DFT results

* CuCo3Nb2(010) surface in Ama2, 12.3 Å thick film: r2SCAN mean density of states in a window of roughly ±0.2 eV centred on EF 0.782 states/eV per atom, spin polarisation of the electronic states near the Fermi level -5.85 %, maximum local spin moment 2.001 μ_B
* NbZr3HfN5(010) surface in Imm2, 6.8 Å thick film: PBEsol mean density of states in a window of roughly ±0.2 eV centred on EF 0.372 states/eV per atom
* NiCu4, (110) film, about 8 Å thick ({210} on the underlying cubic axes), with Ir for the outermost Cu: vdW-DF-cx mean density of states in a window of roughly ±0.2 eV centred on EF 1.384 states/eV per atom, spin polarisation of the electronic states near the Fermi level -45.78 %, maximum local spin moment 0.569 μ_B
* CuSn2 in Fm-3m, (111) surface, 11.1 Å film: HSEsol (remark: doubtful) mean density of states in a window of roughly ±0.2 eV centred on EF 0.428 states/eV per atom